At the HSE06 level, monoclinic Br4CdGe [C2/m, No. 12] (remark: doubtful) shows an orientationally averaged effective hole mass (harmonic average) of 1.224 mₑ.
According to r²SCAN+D3(BJ), monoclinic I2S2Zr [C2/m, No. 12] (remark: doubtful: two programs disagree under rVV10) has an orientationally averaged effective hole mass (harmonic average) of 1.859 mₑ.
According to HSE03, orthorhombic ordered Mg0.4Cd0.6S0.8Se0.2 [Imm2, No. 44] (remark: doubtful) has an orientationally averaged effective hole mass (harmonic average) of 0.542 mₑ.
According to TPSS, monoclinic AlAs5Ga4InP [Cm, No. 8] has an orientationally averaged effective hole mass (harmonic average) of 0.121 mₑ.
At the r2SCAN level, cubic Cl6Fr2Ni [Fm-3m, No. 225] (remark: doubtful) shows an orientationally averaged effective hole mass (harmonic average) of 3.133 mₑ.
According to PBEsol, Cs4HgP2 [R-3m] has an orientationally averaged effective hole mass (harmonic average) of 1.055 mₑ, a Voigt–Reuss–Hill shear modulus of 6.46 GPa, a polycrystalline Young's modulus (Hill) of 16.85 GPa, a c11 of 24.21 GPa and a c12 of 10.07 GPa.
At the rVV10 level, rhombohedral CaITeTl [R3m, No. 160] shows an orientationally averaged effective hole mass (harmonic average) of 0.447 mₑ, a Voigt–Reuss–Hill shear modulus of 10.51 GPa, a polycrystalline Young's modulus (Hill) of 27.30 GPa, a c11 of 35.84 GPa and a c12 of 15.89 GPa.
According to r²SCAN-L, tetragonal BrI2Na3 [I4/mmm, No. 139] has an orientationally averaged effective hole mass (harmonic average) of 1.020 mₑ.